First-principles data

| formula | space group | method | remark | E$_f$ [eV per atom] |
|---|---|---|---|---|
| In2 S1 Se2 | P3m1 | PBE+D4 | - | -0.55 |
| As1 Cd2 I1 | R$\bar{3}$m | rev-vdW-DF2 | doubtful: it includes the strain energy of another functional's geometry | -0.30 |